β1-Ni3Si, (221) slab, spin-restricted by r2SCAN+rVV10 => E_vac − EF 4.79 eV
CsIrP (space group P4/nmm), (001) surface by DFT-r2SCAN => E_vac − EF 2.27 eV